Calculated properties

- Lu4In2O9 (P-3c1), gap: G0W0: derived from HSE06, and from the Bethe-Salpeter equation (on r2SCAN's bands, from G0W0's gap), with any spin-orbit correction first bright exciton energy with spin-orbit correction 4.97 eV
- cerussite (lead(II) carbonate): derived from HSE06, and from the Bethe-Salpeter equation (on r2SCAN's bands, from G0W0's gap), with any spin-orbit correction first bright exciton energy with spin-orbit correction 5.09 eV